{"compound": "LaBiAl2O6", "space_group": "P42/mcm, no. 132", "method": "r2SCAN meta-GGA", "me* [m_0]": 0.49}